Simulation summary

With r²SCAN+rVV10, Reuss's bound at 300 K, we obtain for anti-Th3P4-type La4Bi3 a Reuss bulk modulus at 300 K by r2SCAN with dispersion forces of 49.9 GPa.
Calculations on Ba5Bi3 (space group P63/mcm) with r²SCAN+rVV10, Reuss's bound at 300 K yield a Reuss bulk modulus at 300 K by r2SCAN with dispersion forces of 23.3 GPa.
Calculations on BaZnSbF (space group P4/nmm) with r²SCAN+rVV10, Reuss's bound at 300 K yield a Reuss bulk modulus at 300 K by r2SCAN with dispersion forces of 45.2 GPa.
Calculations on ZnAlPS (space group Pmm2) with r²SCAN+rVV10, Reuss's bound at 300 K yield a Reuss bulk modulus at 300 K by r2SCAN with dispersion forces of 80.2 GPa.